First-principles data

crystal	symmetry	case	functional	remark	surface energy σ [J m-2]
Sr2IrAl	Amm2, orthorhombic	(001) facet	DFT-r2SCAN	-	0.4
SrCaMgP2	Cmc21, orthorhombic	(011) facet	DFT-r2SCAN	may be polar	0.8